With rVV10, we obtain for InAlSe2Te in Cm (+1.6% biaxial strain in the (001) plane, other dimensions held) a density of states within about 0.2 eV of the Fermi energy of 0.093 states/eV per atom, an elastic strain energy of 4.406 meV/atom and an average in-plane normal stress (+ tensile, − compressive) of 1.596 GPa. Calculations on BeZn2Se3 in Imm2 with PET-OMat-S (machine-learned potential) yield a cell volume per atom of 21.4 Å³/atom. Calculations on Ga5Al3Sb8 in P3m1, #156 with r²SCAN (remark: without LO-TO splitting) yield a highest Γ-point phonon frequency of 330 cm⁻¹. Calculations on In5GaAs6 in C222, #21 with GGA-PBEsol yield a Debye temperature (elastic) of 247.2 K.